## Cu substituting for Al at the Σ3 (112)[1-10] symmetric tilt grain boundary in L12 Al3Sc, 0.61 at/nm² of solute
r2SCAN results
remark: not checked against measurements; the solute's site lies off the boundary plane
energy of segregation from the same kind of site in bulk Al<sub>3</sub>Sc to the most stable site (negative if bound): -0.03 eV